compound	symmetry	system	theory	remark	result
wurtzite GaN	-	defect pair of a Cd substitutional on Ga and a Mg substitutional on Ga (Cd_{Ga}–Mg_{Ga}), overall spin moment 1 μB when the defect charge is -1, 0 μB when it is -2	DFT (r2SCAN)	the pair isn't bound at some charges; such values missed their lab check	relaxation energy (charge -1, from the geometry of charge -2) 0.27 eV; Huang Rhys factor (charge -1, from the geometry of charge -2) 5.9; effective phonon energy (charge -1, along the -1/-2 configuration coordinate) 30 meV; relaxation energy (charge -2, from the geometry of charge -1) 0.35 eV; Huang Rhys factor (charge -2, from the geometry of charge -1) 7.3; effective phonon energy (charge -2, along the -1/-2 configuration coordinate) 36 meV
monoclinic Ga2O3	-	Na substitutional on Ga (Na_{Ga}), Ga site in a shell of 6 O, mean radius 2.00 Å, charge states -1 and -2 with net moments of 1 μB and 0 μB respectively	DFT (r2SCAN)	such values missed their lab check	relaxation energy (charge -1, from the geometry of charge -2) 0.45 eV; Huang Rhys factor (charge -1, from the geometry of charge -2) 8.8; effective phonon energy (charge -1, along the -1/-2 configuration coordinate) 30 meV; relaxation energy (charge -2, from the geometry of charge -1) 0.53 eV; Huang Rhys factor (charge -2, from the geometry of charge -1) 10; effective phonon energy (charge -2, along the -1/-2 configuration coordinate) 35 meV
sapphire (Al2O3)	-	defect pair of a Hf substitutional on Al and a H interstitial defect (Hf_{Al}–H_{i}), N↑ − N↓ equivalent to 0 μB at q = +2 and 1 μB at q = +1, higher-lying local minimum at q = +1	hybrid DFT (HSE06)	one charge is never the lowest (negative U); the pair isn't bound at some charges; such values missed their lab check	relaxation energy (charge +2, from the geometry of charge +1) 1.13 eV; Huang Rhys factor (charge +2, from the geometry of charge +1) 15; effective phonon energy (charge +2, along the +2/+1 configuration coordinate) 66 meV; relaxation energy (charge +1, from the geometry of charge +2) 1.13 eV; Huang Rhys factor (charge +1, from the geometry of charge +2) 15; effective phonon energy (charge +1, along the +2/+1 configuration coordinate) 64 meV
m-O2Zr	-	Ag substitutional on Zr (Ag_{Zr}), overall spin moment 0 μB when the defect charge is +1, 1 μB when it is 0	DD-r2SCAN	the same atoms are lower as another defect; the spin is unsure; one charge is never the lowest (negative U); such values missed their lab check	relaxation energy (charge 0, from the geometry of charge +1) 1.47 eV
4H-CSi	-	defect pair of antisite C on the Si sublattice and a F substitutional on C (C_{Si}–F_{C}), at the h site of Si and the k site of C, spin moment 0 μB in charge state +1 and 1 μB in charge state 0	hybrid DFT (HSE06)	may be a broken-symmetry spin state; such values missed their lab check	relaxation energy (charge +1, from the geometry of charge 0) 0.63 eV; relaxation energy (charge 0, from the geometry of charge +1) 0.74 eV
bixbyite In2O3	Ia-3	interstitial H next to interstitial O, net spin 1 μB at charge +2 and 0 μB at charge +1, in a metastable form at charge +1	DD-r2SCAN	the pair isn't bound at some charges; such values missed their lab check	relaxation energy (charge +2, from the geometry of charge +1) 1.23 eV; Huang Rhys factor (charge +2, from the geometry of charge +1) 33; effective phonon energy (charge +2, along the +2/+1 configuration coordinate) 34 meV; relaxation energy (charge +1, from the geometry of charge +2) 1.59 eV; Huang Rhys factor (charge +1, from the geometry of charge +2) 37; effective phonon energy (charge +1, along the +2/+1 configuration coordinate) 40 meV
monoclinic HfO2	P21/c, monoclinic	defect pair of a C substitutional on O and a Si substitutional on Hf (C_{O}–Si_{Hf}), O site type: 4 × Hf at mean 2.20 Å, spin polarization 0 μB at q = +2 and 1 μB at q = +1, metastable minimum used for q = +2	DFT (r2SCAN)	it has rearranged away from the named sites; one charge is never the lowest (negative U); such values missed their lab check	relaxation energy (charge +2, from the geometry of charge +1) 1.15 eV; Huang Rhys factor (charge +2, from the geometry of charge +1) 30; effective phonon energy (charge +2, along the +2/+1 configuration coordinate) 33 meV; relaxation energy (charge +1, from the geometry of charge +2) 1.18 eV; Huang Rhys factor (charge +1, from the geometry of charge +2) 32; effective phonon energy (charge +1, along the +2/+1 configuration coordinate) 31 meV
diamond cubic Si	Fd-3m	Al on Si's site next to Ga on Si's site, net spin 0 μB at charge 0 and 1 μB at charge -1	DFT (r2SCAN)	such values missed their lab check	relaxation energy (charge 0, from the geometry of charge -1) 0.11 eV; Huang Rhys factor (charge 0, from the geometry of charge -1) 5.3; effective phonon energy (charge 0, along the 0/-1 configuration coordinate) 20 meV; relaxation energy (charge -1, from the geometry of charge 0) 0.17 eV; Huang Rhys factor (charge -1, from the geometry of charge 0) 6.0; effective phonon energy (charge -1, along the 0/-1 configuration coordinate) 28 meV